Simulation summary

Crystal  Space group  System  Theory  Remark  Result  experimental value
HfP  Fm-3m  (001) surface, 10.5 Å film  LDA  doubtful: it includes the strain energy of another functional's geometry  surface energy 1.1 J/m2  -
PtTe  #166  P_Te, +1% (0001) epitaxial strain, dopant fraction 1/14  PBEsol  doubtful  substitution energy 0.4 eV  -
ThP  Pm-3m  -  r²SCAN  -  Poisson's ratio (Hill average) 0.338; longitudinal speed of sound in a polycrystal 4.095 km/s; transverse speed of sound in a polycrystal 2.025 km/s; elastic Debye temperature 239.6 K  -
AlScGa2O6  #1  -  r²SCAN  -  energy of formation -2.8 eV/atom  -
InSbSe3  #160  2D form, 2-layer stack  rVV10  -  cleavage energy 0.4 J/m2  -
GeSi5N8  I-4  neutral Li interstitial, 28-atom cell  SCAN  -  calculated widest gap near the Fermi level 3.231 eV; calculated gap between filled and empty levels 0.000 eV  -
SnGe4SeTe4(11-20) surface  #160  6.3-Å-thick slab  r²SCAN  -  mean distance to the nearest neighbour 2.650 Å; distance between the film's outermost nuclei 4.174 Å; shortest distance between two atoms 2.529 Å  -
Nb3TaAs2Sb2  #25  -  r2SCAN+rVV10  -  calculated gap between filled and empty levels 0.000 eV  -
Si3C2Ge  #119  N_C, x_N = 10%  PBEsol  -  density of states within about 0.4 eV of the Fermi level 0.238 states/eV per atom  -
GaIn2AlP4  #111  -  PBEsol  -  volume 23 Å³/atom  -
Ga2SeS  #8  2D form, number of layers: 1  PBE0@PBE  -  calculated smallest direct gap 3.865 eV  -
Be  P63/mmc  neutral C interstitial, 36-atom cell, from the pure elements  PBE  doubtful  defect formation energy 3.8 eV  -
TiSTe  -  neutral Ti vacancy in a sheet, under +3% of biaxial strain in its plane, 36-atom cell  PBEsol  -  height between the outermost atoms 3.044 Å; mean outward shift of the defect site's first shell of neighbours 0.069 Å; largest shift of a host atom 0.178 Å  -
Ga3AlSc4O12  #146  -  SevenNet-l3i5 (machine-learned potential)  -  bulk modulus 185 GPa  -
AlGaP2  #156  Mg_Al (site 2 of 3), 1 in every 9 substituted  r²SCAN  -  lattice constant a 3.879 Å; lattice constant c 18.96 Å; mean distance from the doped site to its 4 nearest neighbours 2.492 Å; change in volume per atom 0.895 %  -
Zn2CdSe3  #156  -  revPBE  -  calculated widest gap near the Fermi level 0.822 eV; calculated gap between filled and empty levels 0.822 eV  -
PbAl  #123  -  PBEsol  -  Drude plasma energy (mean over directions) 10.45 eV; Drude plasma energy (in the basal plane) 10.57 eV; Drude plasma energy (along c) 10.19 eV; resistivity times mean free path, ρλ (mean over directions) 6.583 10⁻¹⁶ Ω m²; resistivity times mean free path, ρλ (in the basal plane) 6.497 10⁻¹⁶ Ω m²; resistivity times mean free path, ρλ (along c) 6.761 10⁻¹⁶ Ω m²  -
TiZrSi2  #31  neutral v_Si (next to 2 Si, 4 Ti and 3 Zr), 32-atom supercell, referenced to the pure elements  PET-OMAD-S (machine-learned potential)  -  defect formation energy 2.6 eV  -
4H-SnS2  -  2D form, number of layers: 1  PBE+D3  -  ionization energy 6.8 eV  SnS2 (P-3m1): ionisation energy = 6.44 eV (single crystal, 300 K, slight surface contamination, possible band bending, XPS)
Al3Ga3Sb5P  #8  -  PBE+D3(BJ)  -  hole mass (harmonic mean over directions) 0.118 m_e  -
Fe2GeSi  #4  -  PBE  -  net moment 0.5 μB/atom  FeSi0.5Ge0.5 (alloy, cubic FeSi type, P213): saturation moment per atom = 0.1 μB (polycrystal, 5 K, spontaneous moment, SQUID magnetometry)
In4As3Sb  #25  -  PET-MAD-S 1.6 (machine-learned potential)  -  energy of formation -0.3 eV/atom  -
wurtzite ZnO  #186  -  HSE06  -  calculated band gap 2.5 eV  band gap = 3.37 eV (wurtzite)
Ti3Nb3Al2C4  P3m1  -  LDA  -  density of states within about 0.4 eV of the Fermi level 0.348 states/eV per atom  -